First-principles data

GGA-PBEsol gives ordered Sn0.25Ge0.25Si0.5O2 (Cmmm) a lowest optical-branch frequency at the BZ center (negative for an imaginary mode) of 154.7 cm^-1, a mean high-frequency relative permittivity of 4.034, an average κL at 300 K of 26.34 W/mK, an isotropic average of the lattice thermal conductivity tensor at 300 K in the absence of isotopic disorder of 27.33 W/mK and a n_avg (long-wavelength limit, mean over directions) of 2.009.
GGA-PBEsol gives intermetallic Mo2IrNi (Cmmm) a lowest optical-branch frequency at the BZ center (negative for an imaginary mode) of 89.42 cm^-1, a total EPC strength λ of 0.525 and an electronic mean free path ℓ at 300 K of 5.824 nm.
r²SCAN gives barium copper palladium oxide (Ba4CuPdO6) (C2/m) a lowest optical-branch frequency at the BZ center (negative for an imaginary mode) of 88.09 cm^-1.
PET-OMat-S+D3(BJ) (machine-learned potential) predicts that CdGaAsSe (R3m) has a lowest optical-branch frequency at the BZ center (negative for an imaginary mode) of 39.12 cm^-1.
PET-MAD-S 1.6 (machine-learned potential) predicts that Ga7P2As2Sb3 (I-4m2) has a lowest optical-branch frequency at the BZ center (negative for an imaginary mode) of 43.63 cm^-1, an average κL at 300 K of 17.72 W/mK, a phonon thermal conductivity perpendicular to the c-axis at 300 K of 21.20 W/mK and an isotropic average of the lattice thermal conductivity tensor at 300 K in the absence of isotopic disorder of 18.07 W/mK.
GGA-PBEsol predicts that K3F2Br (Immm) (uniaxial strain ∥ [100]: +3%) has a lowest optical-branch frequency at the BZ center (negative for an imaginary mode) of 45.76 cm^-1, a mean high-frequency relative permittivity of 2.253 and a n_avg (long-wavelength limit, mean over directions) of 1.501.
r²SCAN predicts that strontium magnesium hydride (SrMg2H6) (P4/mmm) (pressure: 12 GPa) has a lowest optical-branch frequency at the BZ center (negative for an imaginary mode) of -206.0 cm^-1, a mean high-frequency relative permittivity of 3.538, a n_avg (long-wavelength limit, mean over directions) of 1.881 and a ne − no of -0.106.
r²SCAN predicts that ordered Hg0.25Zn0.75S0.625Se0.375 (P3m1) has a lowest optical-branch frequency at the BZ center (negative for an imaginary mode) of 11.65 cm^-1.
r²SCAN predicts that lanthanum bismuth oxide (La2BiO2) (I4/mmm) (biaxially strained by +1.6% in the (001) plane, cell otherwise fixed) has a lowest optical-branch frequency at the BZ center (negative for an imaginary mode) of 53.15 cm^-1.
HSE predicts that rock-salt InN (Fm-3m) (-1.5% uniaxial strain along [110]) has a lowest optical-branch frequency at the BZ center (negative for an imaginary mode) of 249.3 cm^-1.
HSE gives CdZn3Hg2S5Se (Cm) (+1.2% biaxial strain in the (001) plane) a lowest optical-branch frequency at the BZ center (negative for an imaginary mode) of 22.72 cm^-1.
GGA-PBEsol gives ScBiS2 (C2/c) (-2.4% uniaxial strain along [010]) a lowest optical-branch frequency at the BZ center (negative for an imaginary mode) of 35.23 cm^-1.
GGA-PBEsol gives Li3ClI2 (Imm2) (under biaxial strain of -1.5% in the (001) plane) a lowest optical-branch frequency at the BZ center (negative for an imaginary mode) of 39.12 cm^-1, a mean high-frequency relative permittivity of 3.149 and a n_avg (long-wavelength limit, mean over directions) of 1.775.
SevenNet-0 (machine-learned potential) gives TiGeO4 (I41/a) a lowest optical-branch frequency at the BZ center (negative for an imaginary mode) of 89.23 cm^-1.
PET-OMat-S (machine-learned potential) gives ordered Sn0.2Si0.8 (I-4m2) (using the GeSi4 cell parameters) a lowest optical-branch frequency at the BZ center (negative for an imaginary mode) of 52.64 cm^-1.
r²SCAN predicts that K3H2F (Immm) (pressure: 1.5 GPa) has a lowest optical-branch frequency at the BZ center (negative for an imaginary mode) of 104.6 cm^-1, a mean high-frequency relative permittivity of 2.387 and a n_avg (long-wavelength limit, mean over directions) of 1.545.